First-principles data

Formula  Symmetry  System  Theory  Remark  Result
α-Al2O3  R-3c  interstitial Fe, charge +3, spin 1/2, about Ci symmetry, nucleus: Al with 6 O at 1.80 to 2.10 Å, 2.85 Å from the atom with the most spin, mean of 2 alike, the lower in isotropic coupling's size of 2 such  r2SCAN on HSE06 geometries  -  quadrupole coupling constant C_Q(²⁷Al) -2.85 MHz; spin density integrated over the atom's Voronoi cell 0.001 electrons
InGaZnO4 in a low-density amorphous state at 5.53 g/cm³  -  In atom (with a share of the trapped electrons; neighbours O at 2.10, 2.36, 2.55 and 2.60 Å; nearest metal In at 3.32 Å; 1.81 Å from the defect) at an O vacancy (charge 0; the missing O was bonded to 3 In; nearest metals In at 1.8 Å, In at 2.3 Å, In at 2.3 Å, Ga at 3.6 Å and Zn at 3.6 Å)  r²SCAN  not checked against measurements; a learned potential made the glass; with the core hole its sign may differ  In 1s BE shift (initial state only) vs. mean In BE of the defect-free film 0.27 eV; initial-state In 1s core-level binding energy shift relative to the same atom in the defect-free structure 0.09 eV
F occupying the oxygen site in amorphous 1:1:2 In-Ga-Zn oxide  -  O site coordinated by two Zn (1.98, 2.13 Å) and two In (2.11, 2.21 Å) in the pristine host, Fermi level at CBM, relative to ½F2 and ½O2  HSE  a learned potential made the glass; not checked against measurements; one site in one model  charged-state formation energy (q = +1) -0.68 eV; charged-state formation energy (q = -1) 1.45 eV
dimerized Si0.5Ge0.5(100) with OH at the Si end and H at the Ge end of each dimer, on alternating sides of the row  -  etch step (*Ge)(*GeH)(*Si)Si(OH) + HF(g) + H2O(g) → (*Ge)(*GeH)SiF(OH) + *SiH + H2O(g) (HF breaking the Si-Si back bond, with H2O as the proton's relay), reacting Si initially bonded to O (1.66 Å), Si (2.36 Å), Ge (2.40 Å) and Ge (2.47 Å), breaking the 2.36 Å bond, cell area 1.22 nm²  r2SCAN+rVV10  one random arrangement of the alloy; other bonds change too  ZPE(TS) − ZPE(adsorbed reactant) -0.15 eV; zero-point energy difference, transition state minus isolated reactants 0.05 eV; zero-point correction ΔE_ZPE to the energy of reaction from isolated reactants to isolated products 0.03 eV
titanium(III) nitride  -  Cu-on-Ti substitution (CuTi)  RPBE  not checked against measurements  elastic dipole P, with P_ij = P δ_ij (positive for expansion of the host) 1.3 eV
bare W(110) surface  -  reaction Hf(NMe2)4 → C8H23HfN4* + H* (by C-H scission; Hf(NMe2)4 = tetrakis(dimethylamido)hafnium) at a full inhibitor layer of pyrrole (bound by pyrrole → C4H4N* + ½ H2; 4.7 per nm²), supercell area of 1.48 nm²  rev-vdW-DF2//r2SCAN+rVV10  not checked against measurements; an unconfirmed saddle  TS energy relative to separated reactants 1.12 eV; activation energy from the adsorbed state 2.03 eV; inhibitor-induced shift in transition-state energy (inhibited minus uninhibited surface, each at its best site) 4.16 eV
bare Cu(111) surface  -  one impact of a neutral 15 eV Ar atom, arriving at 90° to the surface plane, directed at a point 0.1 Å from the center of the broadest gap among the uppermost atoms, line of approach 1.36 and 1.47 Å from two top copper atoms, target at 0 K, depths beneath the host's outermost atom, negative toward the vacuum  r2SCAN molecular dynamics  one trajectory, not a mean  total kinetic energy of the slab atoms after 65.5 fs 5.76 eV; total kinetic energy of the slab atoms after 88.9 fs 6.79 eV; total kinetic energy of the slab atoms after 110.4 fs 4.65 eV; total kinetic energy of the slab atoms after 130.5 fs 3.75 eV; total kinetic energy of the slab atoms after 150.5 fs 3.51 eV; total kinetic energy of the slab atoms after 193.5 fs 5.94 eV
a-In–Ga–Zn–O with cation ratio In:Ga:Zn = 2:1:1  -  O atom (of a hydroxyl; neighbours In at 2.24 Å (which has 6 O), In at 2.39 Å (5 O), In at 2.44 Å (6 O); H at 0.993 Å; 0.99 Å from the defect) at interstitial H (charge -1; as a hydroxyl; nearest metals In at 2.5 Å, In at 2.7 Å, Zn at 2.8 Å, Zn at 2.8 Å and In at 2.9 Å)  r2SCAN ΔSCF  a learned potential made the glass; the structure isn't a minimum in HSE06; metals trap two of the electrons, and in HSE06 such forms are almost never as stable as charge +1; includes a lasting rearrangement of the glass; without the cell's charged background, about 0.2 eV higher per unit of positive charge  ΔE_B(O 1s) with respect to the pristine-film O average 1.20 eV
gaseous GaH(NMe2)2  -  name: bis(dimethylamido)hydridogallium  r2SCAN-D4//ωB97X-D3(BJ)  not checked against measurements; the ion is at best metastable  electron affinity (adiabatic) 0.14 eV; VDE (anion) 1.21 eV
surface reaction H2_ads + I_ads → HI_ads + H_ads on Mo(110)  -  -  RPBE//rev-vdW-DF2  not checked against measurements  energy change of the surface reaction, each species adsorbed on its own 1.42 eV
a-In–Ga–Zn–O with cation ratio In:Ga:Zn = 2:1:2  -  O atom (bonded to 2 Ga and 1 Zn; 3.07 Å from the defect) at an O vacancy holding two H (charge +2; as one H on metal and a hydroxyl; the missing O was bonded to 1 In, 1 Ga and 2 Zn; nearest metals Zn at 1.8 Å, Zn at 2.0 Å, Ga at 2.2 Å, In at 2.9 Å and Zn at 3.3 Å)  r²SCAN  such values missed their lab check; a learned potential made the glass  ¹⁷O quadrupolar coupling constant C_Q 5.37 MHz; EFG tensor asymmetry 0.23
a-SiO2 with a surface OH coverage of 4.1 per nm²  -  reaction O-[C4H12NSi]* + TiCl4 → O-TiCl3* + [C4H12NSi]Cl at a full inhibitor layer of bis(dimethylamino)dimethylsilane (bound by SiMe2(NMe2)2 + H* → SiC4H12N* + C2H7N; 2.1 per nm²), surface cell area 1.45 nm², p = 10 Pa  transition-state theory on HSE06-D3(BJ)//r2SCAN+rVV10  not checked against measurements; one patch of a glass that a learned potential made; the slab has a lower form; with estimated vibrations  log10 of the forward rate constant from the adsorbed state (s⁻¹) at 250 °C -3.6
Al3Hf2  Fdd2, #43  crystal structure from r2SCAN, cell edges c, a, b in order of increasing length  HSE  -  specific Sharvin conductance, (111) plane 0.442 ×10¹⁵ S/m²
surface reaction cyclo[CH(SiI2)CHCHCHCH](ads) → Cp(ads) + SiI2(ads) on Si-terminated MnP-type RhSi(011) (b < a < c setting)  -  -  rev-vdW-DF2  -  length of the breaking Si-C bond in the transition state 2.28 angstrom; magnitude of the imaginary frequency at the transition state in the rigid-slab approximation 180 cm^-1; Bader charge on the adsorbate in the transition state (net) -0.79 e; zero-point energy correction to the forward activation energy -0.06 eV
the gas-phase reaction Ti(MeCp)(OMe)3 → Ti(MeCp)(OMe)2 + OMe  -  -  PBE0-D3(BJ)  not checked against measurements  bond-breaking enthalpy at 298 K 331.2 kJ/mol; reaction entropy at 298 K and 1 bar 181 J/(mol K)
a-In–Ga–Zn–O with cation ratio In:Ga:Zn = 2:1:3  -  H atom (of a hydroxyl; nearest O at 0.970 and 1.98 Å; its O has Zn at 1.89 Å (which has 4 O), Zn at 2.04 Å (5 O), In at 2.30 Å (6 O)) at interstitial H (charge +1; as a hydroxyl; nearest metals Zn at 2.3 Å, Zn at 2.4 Å, Ga at 2.5 Å, In at 2.9 Å and In at 2.9 Å)  LAK on r2SCAN geometries  such values missed their lab check, which had only other elements; a learned potential made the glass  C_Q (e²qQ/h) of ²H 0.281 MHz; EFG tensor asymmetry 0.03
P_Se in a puckered SnSe single layer without substrate  -  -  r2SCAN+rVV10  depends on the cell's size; a lower bound, as the guest's own compounds aren't counted; not checked against measurements  ΔH_f of the neutral defect, Sn-rich, P referenced to black P 1.03 eV; ΔH_f of the neutral defect, Se-rich, P referenced to black P 1.68 eV
H-covered Si(001)-2×1  -  reaction H* + H* → H2(g) (recombinative desorption) at neighbouring atoms of two dimers in one row (Si-H and C-H), 2.36 nm² cell  transition-state theory on rev-vdW-DF2//r2SCAN+rVV10  r2SCAN+rVV10 missed its lab check on barriers  log10 of the rate coefficient for crossing the barrier, in s⁻¹, at 400 °C -7.1; log10 of the rate coefficient for crossing the barrier, in s⁻¹, at 600 °C -2.3; log10 of the rate coefficient for crossing the barrier, in s⁻¹, at 800 °C 0.7; log10 of the rate coefficient for crossing the barrier, in s⁻¹, at 1000 °C 2.8
molybdenum monophosphide  P-6m2, #187  isolated 3.08 nm thick (10-10) slab, asymmetric slab of 22 atomic layers, P-terminated top surface, T = 300 K, transport along [0001]  RPBE on rescaled r2SCAN geometries  not checked against measurements  G_ball/W 22.7 G₀/nm; ballistic electrical conductance divided by cross-section area 0.566 ×10¹⁵ S/m²; (G_bal/A)/(G_bal/A)_bulk 0.769; σ/σ_bulk in the constant relaxation time approximation with τ = τ_bulk 0.571
HfZrO4  Pc  C on O's site next to Ta on Hf's site, polar orthorhombic phase, Hf and Zr in alternate (001) planes, charge -1, at a 4-fold site of O, C1 symmetry, atom: the defect's C, with 1 Ta, 2 Zr, 1 Hf and 4 O as neighbours  r²SCAN  -  maximum eigenvalue of the atom's 3×3 on-site Hessian block (all other atoms frozen) 33.6 eV/Å²; on-site IFC (intermediate axis, other atoms fixed) 18.7 eV/Å²; smallest eigenvalue of the on-site force-constant matrix with all other atoms held fixed 15.5 eV/Å²
gas-phase SnH2(NH3) fragmenting into SnH(NH3) and atomic hydrogen  -  -  B2GP-PLYP-D3(BJ)//ωB97X-D3(BJ)  not checked against measurements  dissociation energy at 0 K 2.67 eV
m-hafnium(IV) oxide  -  N-on-O substitution (NO), orientation average for 1×10²⁰ defects per cm³ of charge -1 on 3-coordinated O sites, excluding phonon scattering by free carriers  PBEsol (partly with r2SCAN force constants) + T-matrix and Boltzmann transport  the same calculation in r2SCAN missed its lab check on dopants that give free carriers; the host's anharmonic force constants fit less well than usual  lattice thermal conductivity at 300 K with defect scattering from the mass difference only 13.1 W/m-K
surface reaction SiHN(CH3)2_ads → N(CH3)2_ads + SiH_ads at the Ni/Si-terminated (111) surface of NiSi  -  -  harmonic transition-state theory on r2SCAN+rVV10//rev-vdW-DF2  the same calculation in rev-vdW-DF2 missed its lab check on barriers  log10(k_f/s⁻¹) at 200 °C 11.6; log10(k_f/s⁻¹) at 300 °C 12.0; log10(k_f/s⁻¹) at 400 °C 12.2; log10(k_rev/s⁻¹) at 300 °C, per site at unit coverages 6.3
the gas-phase ion-pair formation e⁻ + CuH(hfac) → Cu(hfac)⁺ + H⁻ + e⁻  -  hfac: hexafluoroacetylacetonato  B2GP-PLYP-D3(BJ)//ωB97X-D3(BJ)  not checked against measurements  thermochemical reaction threshold ΔE(0 K) 10.13 eV